DFT results

Formula; Space group; Functional; Remark; net magnetization [μB/atom]
intermetallic Nb3Re; Fm-3m; r²SCAN; -; 0.00
B1 P1; P4_2/mnm; r2SCAN+rVV10; -; 0.00
protactinium silicide (Pa3Si); Pm-3m; r²SCAN; -; 0.00
gold aluminum silicide (AuAlSi); F-43m; r²SCAN; -; 0.00
intermetallic WOsIr2; Cmcm; r²SCAN; -; 0.00
B4 O7 Sr1; P2_12_12; r²SCAN; -; 0.00
Na1 O12 Pb3 Sn1 V3; P-3; HSE; -; 0.00
Zn4S3Cl2; Pmn21; r2SCAN+rVV10; -; 0.00
holmium copper aluminum silicide (Ho3Cu3AlSi2); P-62m; r²SCAN; 4f moments left out; 0.00
Ba12 Pd1 S28 Zn11 Zr2; P1; HSEsol; -; 0.00
lead magnesium molybdenum oxide (PbMgMo3O12); P2_1/c; r²SCAN; -; 0.00
Al1 Cd1 Sb1 Se1; R3m; r2SCAN+rVV10; -; 0.00
Nb3MoMnBeSi2; C2/m; r²SCAN; -; 0.00
O64 Sb1 W16 Zr7; R3; r²SCAN; -; 0.00
Na2ZrSe3; C2/m; HSE; -; 0.00
manganese arsenide (Mn5As4); P-43m; r²SCAN; -; 1.44